Calculated properties

Mn2ClF3 (Imm2) by a study of an altermagnet's splitting in HSE06 (with r2SCAN+U's k-mesh correction) (remark: from a coarse k-mesh) => mean altermagnetic splitting in HSE06 0.046 eV
Na2MgC4 (C2/m) by DFT (r2SCAN) => volume 19 Å³/atom